Crystal & Space group & System & Theory & ε_s \\
\hline
silver titanium fluoride (Ag₃TiF₇) & R3m, No. 160 & under uniaxial strain of -1% in the [112̄0] direction & DFT (PBEsol) & 10.9 \\